Simulation summary

* RuIr (Cm), neutral Ir vacancy (site 4 of 5), 30-atom cell: DFT (PBEsol) density of states within about 0.4 eV of the Fermi energy 0.952 states/eV per atom
* Pt7Pd2 intermetallic (P-31m), (0001)-oriented surface, 6.8 Å thick film: MS-PBEl density of states within about 0.2 eV of the Fermi energy 2.314 states/eV per atom
* TaNb5Ru6 intermetallic (Immm), (001)-oriented surface, 12.6 Å thick film: HSE06 hybrid DFT workfunction 4.45 eV
* VTaCSi (P-3m1): DFT (PBEsol) density of states within about 0.4 eV of the Fermi energy 0.455 states/eV per atom